Simulation summary

Formula; Symmetry; System; Functional; Remark; Surface energy [J/m²]
Sc2Rh6B; Fm-3m; (111) surface, 13.7 Å film; HSE06; doubtful: it includes the strain energy of another functional's geometry; 2.3